NiCu [#12], (001) slab, 4.2 Å thick film by MACE-MPA-0 (machine-learned potential) → surface energy 1.64 J/m2
ordered Hg0.5Cd0.5S0.5Te0.5 [#160], (11-20) slab, 4.4 Å thick film by PET-MAD-S 1.6+D3(BJ) (machine-learned potential) → surface energy 0.30 J/m2
PdNi5 [#10], (001) slab, 18.3 Å thick film by r2SCAN (remark: doubtful: it includes the strain energy of another functional's geometry) → surface energy 2.20 J/m2
CdSb (cadmium monoantimonide) [#61], (010) slab, 12.4 Å thick film by LAK (remark: doubtful: it includes the strain energy of another functional's geometry) → surface energy 0.38 J/m2
Ta3CN2 [Amm2], (010) surface, 9.2 Å film by PET-OMAD-S (machine-learned potential) → surface energy 3.19 J/m2
VReSi4 [#12], (100) slab, 19.1 Å thick film by PBE (remark: doubtful: it includes the strain energy of another functional's geometry) → surface energy 2.45 J/m2
ordered K0.5Na0.5I [#166], (11-20) slab, 7.1 Å thick film by LDA → surface energy 0.31 J/m2
ordered PtGe0.5Si0.5 [#31], (100) slab, 5.4 Å thick film by PBE (remark: doubtful: it includes the strain energy of another functional's geometry) → surface energy 1.27 J/m2